Computed values

Within LAK on r2SCAN geometries, an O atom (of a hydroxyl; neighbours Zn at 1.99 Å (which has 4 O), Zn at 2.03 Å (4 O), Zn at 2.31 Å (5 O); H at 0.966 Å; 0.97 Å from the defect) at an O vacancy holding two H (charge +2; as one H on metal and a hydroxyl; the missing O was bonded to 4 Zn; nearest metals Zn at 1.9 Å, Zn at 1.9 Å, Zn at 2.3 Å, Zn at 2.9 Å and Zn at 3.1 Å) in amorphous Ga-Zn-O with Ga:Zn = 1:5 (remark: such values missed their lab check; a learned potential made the glass) is found to have a ¹⁷O quadrupole coupling C_Q (eQV_zz/h) of -7.31 MHz and an EFG asymmetry parameter η of 0.63.
Within RPBE//rev-vdW-DF2, TiCp adsorbed on Si/Ti-terminated Ti5Si3(0001) (remark: the same calculation in rev-vdW-DF2 missed its lab check) is found to have a formation energy with Ti(s), CH4(g) and H2(g) as reference states of 4.41 eV.